LaCu7O12 (Im-3) by HSE06 → volume per atom 9.6 A^3/atom
cubic YZr3Ir2 (Fd-3m) by r2SCAN → volume per atom 21.6 A^3/atom